DFT results

According to r2SCAN, Be2ScC2 (No. 164) (spin-orbit: if heavy) has a ρ(300 K) for 8 nm × 8 nm wire (r2SCAN, SOC-corrected where applicable) of 22.0 μΩ-cm.
According to r2SCAN, NbTi6N7 (No. 148) has a calculated density of 5.87 g/cm^3, an energy above the convex hull of competing phases of 28 meV/atom, an E_coh per atom of 6.68 eV per atom and a N(EF) of 0.39 per eV per atom.
At the r2SCAN+U level, the (01-1) surface of MnTiSiO5 (P-1) shows an E_surf of 1.07 J m-2.
According to r2SCAN+rVV10, the (100) facet of AlZnSc2 (No. 225) has an E_surf of 1.81 J m-2.
According to r2SCAN, HgCaSe2 (No. 166) has a volume of 25.1 Å^3/atom.
At the DD-r2SCANH with spin-orbit coupling level, Zn(OH)2·H2O (No. 9) shows a bandgap difference (lowest direct − fundamental, DD-r2SCANH) of 0.00 eV.
According to r2SCAN+rVV10, Al2AuCuTe4 (No. 121) has a bulk modulus B0 of 59 GPa.
According to r2SCAN+U, MoNbO4 (No. 113) has an E_form of -2.60 eV per atom.
At the r2SCAN level, the (11-20) facet of Hf5Si3B (No. 193) shows a work function of 4.38 eV.
According to r2SCAN, the (110) facet of Ba3TeO6 (barium orthotellurate) (No. 87) has an E_surf of 0.99 J m-2.
At the HSE06 level, KAsP2O7 (No. 14) shows a calculated Eg^dir of 6.21 eV and a calculated band gap with SOC of 6.20 eV.
At the r2SCAN level, Hf2YbSrO6 (No. 31) shows a magnetization M of 0.00 μB/atom.
At the strained cells' stresses (r2SCAN) level, Zn2AuInSn2Te8 (P-4) (temperature: 600, bands: hse06, carriers: electrons, doping: 19) shows an input longitudinal modulus for the AMSET calculation of 49 GPa.
At the strained cells' levels (r2SCAN, without spin-orbit coupling) level, Ag2Ga2Te3Se (C2) shows a CBM deformation potential E_def of 6.1 eV.
As measured, MgGeN2 (Pna21) has a density of 4.41 g/cm³ (X-ray density, X-ray powder diffraction). At the r2SCAN level, orthorhombic MgGeN2 (Pna21) shows a calculated density of 4.42 g/cm^3, an energy above the convex hull of competing phases of -255 meV/atom and an E_coh per atom of 4.53 eV per atom.
At the r2SCAN level, MgAg2SiTe4 (No. 62) shows a volume of 32.5 Å^3/atom.